First-principles data

According to r2SCAN+rVV10//rev-vdW-DF2, the reaction HCHO(a) → CH$_2$(a) + O(a) on RhSi(011) in the MnP structure with Si termination (axes b < a < c) (remark: not checked against measurements) has a reaction energy (each species adsorbed separately) of 0.37 eV.
At the optB88-vdW//rev-vdW-DF2 level, the elementary step *PF → *F + *P on the Al/Rh-terminated (110) surface of RhAl (remark: not checked against measurements) shows a reaction energy (each species adsorbed separately) of -0.15 eV.
According to optB88-vdW//r2SCAN+rVV10, the reaction SiMe3(NHSiMe3) → SiMe3* + NHSiMe3* (SiMe3(NHSiMe3) = hexamethyldisilazane) on bare ruthenium(0001) (A = 1.01 nm² per cell) (remark: not checked against measurements) has a reaction energy (from the separated reactants to the adsorbed products) of -1.53 eV.
According to PBE0-D3(BJ) on r2SCAN+rVV10 geometries, the reaction Sn-O + HF → Sn-F + H-O of one molecule with one Sn-O bond in amorphous-phase SnO$_2$ (one site chosen for a low-lying TS, d(Sn–O) = 1.93 Å, ∠Sn–O–Sn = 141°, 5 O on the attacked Sn, 2 Sn on the leaving O) (remark: the same calculation in r2SCAN+rVV10 missed its lab check on reaction energies; a learned potential made the glass; other bonds change too; the search is unsure in glasses with a metal; the molecule falls apart with no barrier; the attacked bond doesn't fully break) has a reaction energy (from the free gas and the empty glass, negative if favourable) of -1.54 eV.